Simulation summary

Compound  Symmetry  Case  Method  Remark  Result
Ta4GaB(110) slab  P4/mcc, No. 124  d_slab = 8.5 Å  DFT (PBEsol)  doubtful  average DOS within approximately ±0.2 eV of the Fermi level 0.718 states/eV per atom
RuNi2Cu  P4/mmm  -  BEEF-vdW  -  average DOS within approximately ±0.2 eV of the Fermi level 1.220 states/eV per atom; Fermi-surface average of vF 2.418 10⁵ m/s
Pt4Sn  I4/m  (100) surface, 9.4 Å film  vdW-DF2  -  average DOS within approximately ±0.2 eV of the Fermi level 0.818 states/eV per atom
BaPdAg2  R-3m, No. 166  -  rev-vdW-DF2  -  average DOS within approximately ±0.2 eV of the Fermi level 0.422 states/eV per atom; Fermi-surface average of vF 6.043 10⁵ m/s
Ce2Ru2Al  -  (010) slab, approximately 10 Å thick  DFT (r2SCAN)  -  average DOS within approximately ±0.2 eV of the Fermi level 2.402 states/eV per atom
NiAu5(100) slab  C2/m, No. 12  d_slab = 13.1 Å  hybrid DFT (HSE06)  -  average DOS within approximately ±0.2 eV of the Fermi level 0.328 states/eV per atom
InSn5  Cmmm, No. 65  -  DFT (r2SCAN)  doubtful  average DOS within approximately ±0.2 eV of the Fermi level 0.465 states/eV per atom
Ga3NAsSb  Imm2  -  DFT (r2SCAN)  -  average DOS within approximately ±0.2 eV of the Fermi level 0.173 states/eV per atom
La2Ir2Cu(100) slab  Immm, No. 71  d_slab = 6.4 Å  DFT (PBEsol)  doubtful  average DOS within approximately ±0.2 eV of the Fermi level 0.731 states/eV per atom
Sc2MoGa5(100) slab  I4mm, No. 107  d_slab = 6.1 Å  hybrid DFT (HSE06)  -  average DOS within approximately ±0.2 eV of the Fermi level 0.431 states/eV per atom
MnIr5  -  (010) slab, approximately 11 Å thick  DFT (LDA)  -  average DOS within approximately ±0.2 eV of the Fermi level 1.070 states/eV per atom; spin polarisation of the electronic states near the Fermi level 8.92 %; highest spin magnetic moment among all atomic sites 1.744 Bohr magnetons
Pt2Ni3Al5  P4/mmm  (101) surface, 5.8 Å film  hybrid DFT (HSE06)  doubtful  average DOS within approximately ±0.2 eV of the Fermi level 0.357 states/eV per atom
HfCrN(100) slab  P4/nmm, No. 129  d_slab = 6.2 Å  DFT (r2SCAN)  doubtful  average DOS within approximately ±0.2 eV of the Fermi level 0.349 states/eV per atom; spin polarisation of the electronic states near the Fermi level -7.43 %; highest spin magnetic moment among all atomic sites 2.962 Bohr magnetons
BaHfAs2  R-3m  -  r2SCAN+SOC  -  average DOS within approximately ±0.2 eV of the Fermi level 0.127 states/eV per atom
LiCu2Si  Fm-3m, No. 225  -  rMS-RPBEl  -  average DOS within approximately ±0.2 eV of the Fermi level 0.217 states/eV per atom; Fermi-surface average of vF 10.96 10⁵ m/s
La2NiCuGe2(11-20) slab  P-6m2, No. 187  d_slab = 4.2 Å  DFT (r2SCAN)  -  average DOS within approximately ±0.2 eV of the Fermi level 0.932 states/eV per atom
PrRuGe(100) slab  P4/nmm, No. 129  d_slab = 4.2 Å  PBEsol+SOC  -  average DOS within approximately ±0.2 eV of the Fermi level 2.727 states/eV per atom; highest spin magnetic moment among all atomic sites 1.810 Bohr magnetons; highest atom-resolved orbital moment mL in absolute value 1.426 Bohr magnetons
TiVCrMn  P4mm  -  DFT (r2SCAN)  doubtful: the cells may be in different spin or electronic states, so their differences needn't come from the stated change  average DOS within approximately ±0.2 eV of the Fermi level 0.953 states/eV per atom
IrCo2Al  -  (110) slab, thickness of about 7 Å, with substitution of the outermost Al by Ga  DFT (r2SCAN)  -  average DOS within approximately ±0.2 eV of the Fermi level 0.717 states/eV per atom; spin polarisation of the electronic states near the Fermi level -39.89 %; highest spin magnetic moment among all atomic sites 1.914 Bohr magnetons
Nb3CrAl2C2(11-20) slab  P3m1, No. 156  d_slab = 6.1 Å  DFT (r2SCAN)  -  average DOS within approximately ±0.2 eV of the Fermi level 0.542 states/eV per atom; spin polarisation of the electronic states near the Fermi level 8.04 %; highest spin magnetic moment among all atomic sites 2.643 Bohr magnetons
ZrCoC  P-62m, No. 189  -  HSE12s  -  average DOS within approximately ±0.2 eV of the Fermi level 0.185 states/eV per atom; spin polarisation of the electronic states near the Fermi level 47.22 %; highest spin magnetic moment among all atomic sites 1.833 Bohr magnetons
Sr4In2Ga  R-3m  (10-11) surface, 14.3 Å film  HSEsol  -  average DOS within approximately ±0.2 eV of the Fermi level 0.803 states/eV per atom
Ru2RhAl3  P4/mmm, No. 123  -  r2SCAN-L  -  average DOS within approximately ±0.2 eV of the Fermi level 0.633 states/eV per atom
Ca2AgIn  -  (100) slab, ~10 Å thick ({110} of the parent cubic lattice), outermost Ca replaced by Ba  AM05  -  average DOS within approximately ±0.2 eV of the Fermi level 0.650 states/eV per atom
Au3In5Sb(010) slab  Imm2, No. 44  d_slab = 13.9 Å  DFT (LDA)  doubtful  average DOS within approximately ±0.2 eV of the Fermi level 0.446 states/eV per atom
La2AlSi(110) slab  P21/m, No. 11  d_slab = 10.0 Å  DFT (PBEsol)  -  average DOS within approximately ±0.2 eV of the Fermi level 0.744 states/eV per atom
Ta5Se2  I4/mmm, No. 139  -  r2SCAN+D3(BJ)  -  average DOS within approximately ±0.2 eV of the Fermi level 0.560 states/eV per atom
Cr4AlGeC2  P-6m2  -  DFT (PBEsol)  -  average DOS within approximately ±0.2 eV of the Fermi level 0.903 states/eV per atom; polycrystalline shear modulus in the Voigt-Reuss-Hill approximation 114.3 GPa; Young's modulus (Voigt–Reuss–Hill average) 290.0 GPa; C11 359.2 GPa; C12 118.4 GPa; C13 135.3 GPa
La3Co3Bi(0001) slab  P63/m, No. 176  d_slab = 4.2 Å  DFT (PBEsol)  -  average DOS within approximately ±0.2 eV of the Fermi level 0.504 states/eV per atom; highest spin magnetic moment among all atomic sites 0.000 Bohr magnetons
Mg2NiGa3  Cmcm  (010) surface, 12.7 Å film  hybrid DFT (HSE06)  -  average DOS within approximately ±0.2 eV of the Fermi level 0.328 states/eV per atom
VFe2Pt3  P4/mmm  (110) surface, 7.6 Å film  DFT (PBEsol)  doubtful  average DOS within approximately ±0.2 eV of the Fermi level 1.043 states/eV per atom; spin polarisation of the electronic states near the Fermi level -25.99 %; highest spin magnetic moment among all atomic sites 3.082 Bohr magnetons
Zr2O(001) slab  P42/mnm, No. 136  d_slab = 9.8 Å  r2SCAN+D3(BJ)-ATM  -  average DOS within approximately ±0.2 eV of the Fermi level 0.705 states/eV per atom